Within DFT-HSE06, an N dangling bond (backed by two Si) near the interface of SiO2 on Si3N4 (model 2) (a-Si3N4 side of interface 2, d = 1.6 Å) (remark: one site in one model; shallow levels aren't counted) is found to have a thermodynamically stable charge state with E_F at the valence band maximum of amorphous Si3N4 of 0.00 e and a thermodynamically stable charge state for E_F at the a-Si3N4 CBM of -1 e.